Computed values

compound	case	method	remark	ε∞ (mean)
Hf0.5Zr0.5O2 in the tetragonal P42/nmc structure with Gd replacing 6.25% of the cations, charge-balanced by vacancies on 1.56% of the O sites	clamped to the polar phase's (111) plane at -3% biaxial strain, in its own lowest orientation, one quasi-random Hf15Zr15Gd2O63 cell	DFT-PBEsol	not checked against measurements; the tetragonal cell is distorted, and is tetragonal only on average	5.19
polar orthorhombic (Pca21) ZrO2 with Nb on 6.25% of the cation sites and N on 3.12% of the anion sites	stress-free, one quasi-random Zr30Nb2O62N2 cell	DFT (LDA)	not checked against measurements	5.74
HfO2 in the tetragonal P42/nmc structure with Mg replacing 3.12% of the cations, charge-balanced by vacancies on 1.56% of the O sites	clamped to the polar phase's (001) plane at -3% biaxial strain, in its own lowest orientation, one quasi-random Hf31MgO63 cell	DFT-r2SCAN	not checked against measurements; the tetragonal cell is distorted, and is tetragonal only on average	4.65
HfO2:Al,Ta (12.5 and 12.5 cat%, respectively) in the monoclinic P21/c phase	stress-free, one quasi-random Hf24Al4Ta4O64 cell	DFT-r2SCAN	not checked against measurements	4.55
tetragonal (P42/nmc) HfO2 with Sc on 18.8% of the cation sites and compensating vacancies on 4.69% of the O sites	stress-free, one quasi-random Hf26Sc6O61 cell	DFT-HSE06	not checked against measurements; the tetragonal cell is distorted, and is tetragonal only on average; nearer to cubic than to tetragonal	4.35
monoclinic (P21/c) ZrO2 with Al on 12.5% of the cation sites and compensating vacancies on 3.12% of the O sites, with the dopants filling adjacent cation planes in turn, normal to the polar phase's a axis	stress-free, Zr28Al4O62 cell	DFT-HSE06	not checked against measurements	4.30
polar orthorhombic (Pca21) HfO2 with Sc on 12.5% of the cation sites and F on 6.25% of the anion sites	stress-free, one quasi-random Hf28Sc4O60F4 cell	DFT (LDA)	not checked against measurements	5.00
lanthanum- and gallium-doped Pca2_1 Hf0.5Zr0.5O2 with the two dopants on 6.25% and 6.25% of the cation sites respectively and 3.12% of the O sites vacant for charge compensation	stress-free, one quasi-random Hf14Zr14La2Ga2O62 cell	DFT (LDA)	not checked against measurements	5.25
m-HfO2 (space group P21/c) with substitutional Al at 6.25% and Sc at 6.25% of cation sites plus charge-compensating vacancies at 3.12% of O sites	stress-free, one quasi-random Hf28Al2Sc2O62 cell	DFT-PBEsol	not checked against measurements	4.81
polar orthorhombic Hf0.5Zr0.5O2 (space group 29) with a cation-site Te fraction of 6.25%	stress-free, one quasi-random Hf15Zr15Te2O64 cell	DFT-HSE06	not checked against measurements	4.66
tetragonal P42/nmc Hf0.5Zr0.5O2 with Te substituting 3.12% of the cations	stress-free, one quasi-random Zr16Hf15TeO64 cell	DFT-r2SCAN	not checked against measurements	4.96
Hf0.5Zr0.5O2 in the tetragonal P42/nmc structure with Tb replacing 12.5% of the cations, charge-balanced by vacancies on 3.12% of the O sites	stress-free, one quasi-random Hf14Zr14Tb4O62 cell	DFT-PBEsol	not checked against measurements; the tetragonal cell is distorted, and is tetragonal only on average; nearer to cubic than to tetragonal	5.25